First-principles data

## Au3InSn3 [R-3]
r2SCAN results
mean Bader atomic volume of gold: 27.2 Å3
mean Bader atomic volume of indium: 19.8 Å3
mean Bader atomic volume of tin: 24.5 Å3

## Cr2AsO6 [P42/mnm]
r2SCAN+U results
G-modulus: 132 GPa
Young modulus: 336 GPa
transverse contraction ratio: 0.27
crystallographic density Dx: 5.36 g/cm3
bulk modulus: 242 GPa
elastic anisotropy (universal index): 1.1

## Sc2Ag8Zn [C2/m]
r2SCAN results
average partial charge on scandium by Bader partitioning: 1.59 e
average partial charge on silver by Bader partitioning: -0.42 e
average partial charge on zinc by Bader partitioning: 0.14 e

## Ba6P2NF3 [C2/m]
HSE06 results
computed minimum vertical gap between the valence and conduction bands: 1.71 eV
bandgap calculated with spin–orbit coupling (SOC): 1.71 eV

## Sr2ZnSbAs [Cmc21]
r2SCAN+rVV10 results
formation energy relative to the convex hull: 23 meV/atom
E_coh: 3.35 eV per atom
crystallographic density Dx: 4.97 g/cm3
SOC-corrected formation energy: -1.065 eV per atom

## Ca2YRuO6 [P21/c]
r2SCAN results
11 component of the elastic stiffness tensor in Voigt notation: 235 GPa
12 component of the elastic stiffness tensor in Voigt notation: 131 GPa
13 component of the elastic stiffness tensor in Voigt notation: 85.5 GPa
22 component of the elastic stiffness tensor in Voigt notation: 274 GPa
23 component of the elastic stiffness tensor in Voigt notation: 83.8 GPa
33 component of the elastic stiffness tensor in Voigt notation: 272 GPa

## Pd2Pt5In [Pbam]
r2SCAN results
DOS(EF): 1.15 per eV per atom

## MgTaCo2 [P4/mmm]
r2SCAN results
mean Bader atomic volume of magnesium: 5.8 Å3
mean Bader atomic volume of tantalum: 14.4 Å3
mean Bader atomic volume of cobalt: 19.0 Å3

## Sc3Ir2Pt [P4/mmm]
r2SCAN results
reflectance at a wavelength of 450 nm: 30 %
reflectance at a wavelength of 550 nm: 51 %
reflectance at a wavelength of 633 nm: 64 %
reflectance at a wavelength of 650 nm: 66 %

## Hf2CoRh [P4/mmm]
r2SCAN results
mean Bader atomic volume of hafnium: 13.7 Å3
mean Bader atomic volume of cobalt: 17.6 Å3
mean Bader atomic volume of rhodium: 21.3 Å3

## Fr2AgF8 [I4/mmm]
HSE06 results
computed minimum vertical gap between the valence and conduction bands: 2.36 eV
bandgap calculated with spin–orbit coupling (SOC): 2.36 eV

## K4Cu3Br10 [I4/mmm]
r2SCAN+rVV10 results
magnetic moment per atom: 0.02 μB per atom